formula & symmetry & method & result \\
\hline
β′-RuNb & - & r2SCAN meta-GGA & root-mean-square Fermi velocity 4.78 10⁵ m/s \\
Al2GeTe4 & #166 & HSE06+D3 & computed band gap 0.92 eV \\
Zn3Hg3Cs4Si2Se12 & #15 & r2SCAN meta-GGA & magnetic moment 0.00 μB/atom \\
Cd2TeI2 & #166 & r2SCAN meta-GGA & electronic permittivity by r2SCAN 7.61 \\